Calculated properties

| Crystal | Space group | System | Functional | Remark | Result |
|---|---|---|---|---|---|
| wurtzite ZnO | P63mc | Co on Zn's site, neutral, 3 unpaired electrons, 1e20 defects/cm³ | HSE06 (partly with r²SCAN force constants) + T-matrix and Boltzmann transport | the same calculation in r2SCAN missed its lab check; leaves out scattering by the defect's spin or reorientation; the change in the bonds probably reaches beyond the atoms calculated | κ$_{lat}$ perpendicular to c at room temperature 53.2 W/m·K; κ$_{L}$ ∥ c at room temperature 55.1 W/m·K |
| rhombohedral ZnInGaO$_{4}$ (IGZO) | R3m | K$_{In}$, orientationally averaged, ordered configuration, -2 charge state, without scattering by free carriers | HSE06 (partly with r²SCAN force constants) + T-matrix and Boltzmann transport | the same calculation in r2SCAN missed its lab check on dopants that give free carriers; the defect's scattering is probably a little low; the real, disordered material conducts heat much less well | phonon thermal conductivity at room temperature and a defect density of 1 × 10¹⁷ cm⁻³ 24.6 W/m·K; phonon heat conductivity for 1 × 10¹⁸ defects per cubic centimetre at room temperature 24.6 W/m·K; lattice thermal conductivity at room temperature for a defect concentration of 1 × 10¹⁹ cm⁻³ 24.2 W/m·K; lattice heat conductivity for 1 × 10²⁰ defects per cubic centimetre at room temperature 21.4 W/m·K; κ$_{lat}$(300 K) at a defect concentration of 1×10²¹ cm⁻³ 12.9 W/m·K |
| 3C-carborundum | F$\bar{4}$3m | vanadium substituting for C, charge state +1, 2 unpaired electrons, off-site V resembling a vacancy-interstitial pair, free-carrier scattering neglected, defect concentration 1 × 10²⁰ cm⁻³ | HSE06 (partly with r²SCAN force constants) + T-matrix and Boltzmann transport | the same calculation in r2SCAN missed its lab check on dopants that give free carriers; leaves out scattering by the defect's spin or reorientation; may not be converged in the phonon mesh | κ$_{lat}$ at room temperature with the defects modeled as pure mass disorder 304 W/m·K |
| GaN (gallium mononitride) | - | W$_{Ga}$, defect conc. 1E20/cm3, q = +1, 2 unpaired e⁻, directional avg., excl. free-carrier scattering | PBEsol (partly with r²SCAN force constants) + T-matrix and Boltzmann transport | the same calculation in r2SCAN missed its lab check on dopants that give free carriers; the defect's scattering is probably a little low; leaves out scattering by the defect's spin or reorientation; from a small supercell, whose images affect the defect strongly | lattice thermal conductivity κ$_{L}$ at room temperature for a boundary mean free path of 20 nm 15.7 W/m·K; lattice thermal conductivity κ$_{L}$ at room temperature for a boundary mean free path of 100 nm 32.4 W/m·K; lattice thermal conductivity κ$_{L}$ at room temperature for a boundary mean free path of 1000 nm 52.9 W/m·K |
| alpha-aluminum(III) oxide | R$\bar{3}$c | Sc$_{Al}$, 1×10²⁰ defects per cm³ in the -1 charge state, 1 unpaired spin each, without phonon-carrier scattering, isotropic average | PBEsol (partly with r²SCAN force constants) + T-matrix and Boltzmann transport | the same calculation in r2SCAN missed its lab check on dopants that give free carriers; leaves out scattering by the defect's spin or reorientation; sensitive to a small gap between the defect's levels | κ$_{lat}$ at room temperature with the defects modeled as pure mass disorder 35.1 W/m·K |
| monoclinic gallium sesquioxide | - | Si$_{i}$, charge state +4, free-carrier scattering neglected, defect concentration 1×10²⁰ cm⁻³, lattice parameters b < c < a | HSE06 (partly with r²SCAN force constants) + T-matrix and Boltzmann transport | the same calculation in r2SCAN missed its lab check on dopants that give free carriers; the defect's scattering is probably a little low; rough, as a distortion around the defect is nearly unstable | a-axis phonon thermal conductivity at room temperature 6.41 W/m·K; lattice contribution to the thermal conductivity along [010] at room temperature 9.52 W/m·K; lattice thermal conductivity perpendicular to the ab plane at room temperature 9.01 W/m·K |